{"formula": "MoN (molybdenum mononitride)", "sg": "Pnma, orthorhombic", "case": "Ar bound to the N vacancy, Ar adjacent to 6 Mo and 8 N", "xc": "r²SCAN", "remark": "not checked against measurements; the small cell strains the interstitial, raising its energy", "Eb of interstitial Ar to the vacancy (no ZPE, Eb > 0 for attraction) [eV]": 4.08, "ZPE-corrected binding energy of interstitial argon to the vacancy (positive for attraction) [eV]": 4.08}
{"formula": "a P vacancy near the interface of Al2O3 on In-terminated InP(001)", "case": "1.9 Å into the InP from interface 2, the lower cation-terminated (001) face of InP against Al2O3, at a site bonded to 4 In", "xc": "HISS", "remark": "one site in one model; shallow levels aren't counted; the defect moves or rebonds away from this site; includes a wider rearrangement of the stack", "most stable defect charge state with the Fermi energy at the valence-band maximum of InP [e]": 3, "stable charge state at the CBM of InP [e]": 1}
{"formula": "gaseous Nb(SiMe3)F4", "case": "name: tetrafluoro(trimethylsilyl)niobium", "xc": "ωB97M-V//ωB97X-D3(BJ)", "contribution of niobium 4d atomic orbitals to the molecular orbital holding the excess electron in the relaxed anion [%]": 76, "contribution of fluorine 2p atomic orbitals to the molecular orbital holding the excess electron in the relaxed anion [%]": 16, "weight of the relaxed anion's excess-electron orbital outside the span of the occupied free-atom shells [%]": 7, "RMS radius of the excess-electron orbital in the relaxed anion [Å]": 1.4}
{"formula": "the reaction Al(C2H5)F* → AlF* + C2H5* on Al-terminated NiAl(100)", "xc": "RPBE//rev-vdW-DF2", "remark": "this method puts whole depositions too far uphill", "ΔE_rxn (species adsorbed separately) [eV]": -0.39}
{"formula": "GaN (gallium nitride)", "case": "Cd-for-Ga substitution (Cd_Ga), charge 0, spin 1/2, about Cs symmetry, nucleus: Cd with 4 N at 2.14 to 2.26 Å, part of the defect, 2.26 Å from the atom with the most spin", "xc": "DD-PBE0 on HSE06 geometries", "remark": "the isotropic part lacks core polarization", "¹¹¹Cd isotropic hyperfine coupling constant [MHz]": 362, "¹¹¹Cd dipolar hyperfine constant A_dip (A∥ = A_iso + 2A_dip) [MHz]": -43.2}
{"formula": "NiSi2 (nickel disilicide)", "sg": "Fm-3m, cubic", "case": "Ge hopping between interstitial positions", "xc": "optB86b-vdW on r²SCAN geometries", "remark": "not checked against measurements", "3D migration barrier [eV]": 0.97, "transition-state solution energy of Ge, highest saddle, vs. elemental bulk Ge [eV]": 4.99}
{"formula": "InGaZnO4 quenched into the amorphous state at 270 K ps⁻¹", "case": "O atom (bonded to 2 In and 2 Zn; 3.06 Å from the defect) at an O vacancy with one H 2.7 Å away (charge -1; as H on metal; the missing O was bonded to 1 In, 1 Ga and 1 Zn; the metals nearest to the vacant site are In at 1.3 Å, Ga at 1.6 Å, Zn at 2.7 Å, In at 3.1 Å and Ga at 3.4 Å)", "xc": "r²SCAN", "remark": "not checked against measurements; a learned potential made the glass; metals trap two of the electrons, and in HSE06 such forms are almost never as stable as charge +1; without the cell's charged background, about 0.2 eV higher per unit of positive charge; with the core hole its sign may differ", "initial-state O 1s core-level binding energy shift relative to the O average in the defect-free film [eV]": 0.41, "initial-state O 1s core-level shift (CLS) from the same atom's binding energy in the pristine structure [eV]": 0.35}
{"formula": "HfZrO4", "sg": "Pc", "case": "W on Hf's site next to interstitial H, net spin 1 μB at charge 0 and 2 μB at charge -1, in a metastable form at charge -1", "xc": "HSE", "remark": "the carrier changes its orbital on the way; from an extrapolated curve; such barriers missed their lab check, and real ones can be far lower", "classical barrier to electron trapping by the defect in charge state 0, from configuration-coordinate curves [eV]": 0.02}
{"formula": "reactant complex of the gas-phase reaction MoH2Cp2 + Si(OCH3)(OSiH3)3 → MoH2(CH3O)Cp + Si(OSiH3)3(cyclo[CHCHCHCHCH])", "case": "singlet; second reactant: a molecular model of a methoxy group; surface modeled: silica", "xc": "PBE0-D3(BJ)//ωB97X-D3(BJ)", "remark": "not checked against measurements", "H(298 K) − ΣH(free reactants, 298 K) [kJ mol⁻¹]": -30.7}
{"formula": "wurtzite beryllium oxide", "case": "B at an interstitial site (B_i), N_defect = 1e20 cm^-3, charge state +3, free-carrier scattering omitted", "xc": "HSE06 (partly with r²SCAN force constants) + T-matrix and Boltzmann transport", "remark": "the same calculation in r2SCAN missed its lab check on dopants that give free carriers; the defect's scattering is probably a little low", "defect contribution to the mean phonon scattering rate at 3 THz [ns⁻¹]": 0.83, "defect contribution to the mean phonon scattering rate at 4 THz [ns⁻¹]": 4.2, "defect contribution to the mean phonon scattering rate at 6 THz [ns⁻¹]": 74, "defect contribution to the mean phonon scattering rate at 8 THz [ns⁻¹]": 77, "defect contribution to the mean phonon scattering rate at 12 THz [ns⁻¹]": 170, "defect contribution to the mean phonon scattering rate at 16 THz [ns⁻¹]": 240}
{"formula": "the aqueous cleavage of the Al-O bond of AlF2(H2O)-OAl(OH)2(H2O) (a cluster model of Al2O3) by H2O2 (keeping its O-O bond)", "case": "3 further explicit waters, etchant at 1 mol/L, a path on which the metal first binds the new group", "xc": "LC-ωPBE-D3(BJ)/SMD//B3LYP-D4", "remark": "this method missed its lab check; includes the metal's uptake of water; the metal may hold too few waters; forms with a further bridge, which can be much lower, were left out", "ΔG of the product complex vs. separated reactants (25 °C) [kJ mol⁻¹]": 3.4}
{"formula": "rupture of the Y–O linkage of Y(OH)2(H2O)–OSi(OH)3 (a molecular model of yttrium silicate) on reaction with HF in water", "case": "with 3 extra explicit water molecules and 1 M etchant, route where the new group first attaches to the metal", "xc": "ωB97M-V/SMD//B3LYP-D4", "remark": "this method missed its lab check; the metal has fewer neighbors than in many solids, so may react far more easily than its film; the metal may hold too few waters; ωB97M-V's barriers on metals are below measured ones; forms with a further bridge, which can be much lower, were left out", "largest free energy barrier at 25 °C measured from the reactants or any preceding minimum [kJ mol⁻¹]": 36.2, "log10 of the Eyring rate constant per bond (s⁻¹) at 25 °C and 1 M etchant": 6.5}
{"formula": "β-Si3N4", "sg": "P63/m", "case": "B on Si's site next to Mg on Si's site, charge 0, spin 1/2, about C1 symmetry, nucleus: Mg with 4 N at 1.90 to 2.06 Å, part of the defect, 2.06 Å from the atom with the most spin", "xc": "PBEsol on HSE06 geometries", "e²qQ/h for ²⁵Mg [MHz]": 16.3, "integrated spin magnetization in the atom's Voronoi volume [electrons]": 0.004}
{"formula": "interstitial H at the Σ5 (310)[001] symmetric tilt grain boundary in bcc Mo", "case": "one H per 0.31 nm² of grain boundary, 0 K tensile test along the boundary normal without Poisson contraction, 52-site bicrystal, smallest width 5.2 Å, boundary separation 13 Å, strain referenced to the pristine bicrystal length, tensile positive", "xc": "GGA-PBEsol", "remark": "not fully relaxed", "stress along the loading direction at 18% strain [GPa]": 18.6}
{"formula": "α-phase Al2O3(0001) surface after hydroxylation, with an areal density of bridging OH of 15.3 nm⁻²", "case": "reaction O-H* + Cu(hfac)2 → O-Cu(hfac)* + Hhfac (first ligand exchange), A = 1.37 nm² per surface cell", "xc": "rev-vdW-DF2//r²SCAN+rVV10", "remark": "not checked against measurements", "binding energy before reaction (negative if bound) [eV]": -1.62, "net reaction energy including product desorption, from separated reactants to separated products [eV]": 0.42, "reaction energy from separated reactants to separated products, best site found [eV]": 0.06, "energy of the adsorbed products relative to the separated reactants, before desorption [eV]": -0.53, "energy cost of desorbing the gaseous product from the surface [eV]": 0.95}
{"formula": "Si", "sg": "Fd-3m", "case": "Tl on Si's site at the perfect 60° dislocation, Burgers vector 1/2⟨110⟩, line along ⟨110⟩, glide plane (111), core structure: glide set, with a 5/7 ring and its core atoms paired along the line, one defect per 15.4 Å of line", "xc": "r²SCAN", "shortest interatomic distance from Tl in the bulk crystal (charge state -1) [Å]": 2.53, "Löwdin partial charge of Tl in the bulk for the -1 charge state [e]": -0.22}
{"formula": "hydroxylated (101) face of α-cristobalite SiO2 with 4.9 OH nm⁻² present as single silanols", "case": "band of the symmetric C-H stretch of CH3 bonded to N (6 modes per cell) at the reacting site before the step O-Mo(NMe2)3* → O-MoH(NMe2)2* + MeN=CH2 (earlier: Mo(NMe2)4 binds at O-H and loses NMe2 as HNMe2), in-plane cell area of 1.6 nm²", "xc": "rev-vdW-DF2", "remark": "such values missed their lab check in r2SCAN+rVV10", "mean harmonic wavenumber weighted by IR intensity [cm-1]": 2881}
{"formula": "vapor-phase ligand metathesis of BBr(CH3)2 with Al(CH3)3 giving B(CH3)3 and Al(CH3)2Br", "xc": "r²SCAN-D4//ωB97X-D3(BJ)", "remark": "not checked against measurements", "activation enthalpy at 298 K relative to the separated reactants on the singlet surface [kJ mol⁻¹]": -27.0}
{"formula": "a-Al2O3/a-InGaZnO4 stack", "case": "added S atom (bonded to 1 Ga at 2.25 Å and 3 In at 2.55 to 2.77 Å; 1.6 Å into the amorphous InGaZnO4 from the interface) at an O vacancy with added S (charge 0; 1.6 Å into the amorphous InGaZnO4 from the interface) in a stack", "xc": "HSE", "remark": "one small model of the interface", "net charge on S from ground-state IAO population analysis [e]": -0.35}
{"formula": "HfO2", "sg": "Pca21", "case": "Ti on Hf's site next to interstitial O, charge +1, spin 1/2, about C1 symmetry, nucleus: Hf with 7 O at 2.03 to 2.25 Å, 4.61 Å from the atom with the most spin", "xc": "HSE", "remark": "this charge is never the stable one; the electron may be partly the host's own", "integrated spin magnetization in the atom's Voronoi volume [electrons]": 0.001, "Nd↑ − Nd↓ in the atom's PAW sphere [electrons]": 0.001}
{"formula": "polar Pca2₁ phase of ZrO2 with 3.12 cat.% Sr and 3.12 cat.% Mo", "case": "zero stress, single Zr30SrMoO64 SQS, homogeneous polarization switching via Pbcm, O ions crossing the cation planes", "xc": "r²SCAN+rVV10", "remark": "this method missed its lab check; real films switch at far lower fields", "homogeneous-switching coercive field from the path's steepest slope, forward [MV/cm]": 13.7, "ideal coercive field from the steepest point of the switching energy profile, backward [MV/cm]": 14.5}
{"formula": "Ni2Al3", "sg": "P-3m1, trigonal", "case": "K-for-Al substitution (K_Al), lowest-energy inequivalent site, rich limits bounded by the elemental phases or spontaneous vacancy formation, competing compounds not considered", "xc": "PBEsol on r²SCAN geometries", "remark": "not checked against measurements", "defect formation energy of dissolved K, Ni-rich chemical potentials, bulk K reference [eV]": 4.09, "defect formation energy of dissolved K, Al-rich chemical potentials, bulk K reference [eV]": 5.13}
{"formula": "amorphous In-Ga-Zn-O (In:Ga:Zn = 2:1:3)", "case": "O atom (bonded to 1 In, 1 Ga and 1 Zn; 3.79 Å from the defect) (the higher in coupling of 2 such) at interstitial H (charge +1; as a hydroxyl; nearest metals Zn at 2.5 Å, Zn at 2.5 Å, Zn at 2.6 Å, In at 2.7 Å and In at 3.2 Å)", "xc": "HSE06 on r²SCAN geometries", "remark": "such values missed their lab check; a learned potential made the glass; includes a lasting rearrangement of the glass", "C_Q(¹⁷O) [MHz]": 5.30}
{"formula": "SiCl4* on Mo3Si(110) (Si-terminated) with 8.9 O per nm² pre-adsorbed", "case": "in-plane cell area 1.35 nm²", "xc": "rev-vdW-DF2", "remark": "this method missed its lab check on clean surfaces; the layer has a lower arrangement that the search missed", "adsorption energy ΔE_ads (exothermic negative) [eV]": -0.46, "change in adsorption energy relative to the clean surface (positive = weaker binding) [eV]": -0.03}